DFT results

formula; space group; system; method; mean atomic volume [Å³ per atom]
Cs2NaScCl6 double perovskite; Fm-3m; -2% biaxial strain in the (001) plane; PBEsol; 27
RuFeCu4; Pmmm; -; SevenNet-0 (machine-learned potential); 12
LiIn2BiSe2; I-4m2, No. 119; -; HSE06; 30
Ba2Ti2SnO8; C2/m, No. 12; -; r2SCAN+rVV10; 15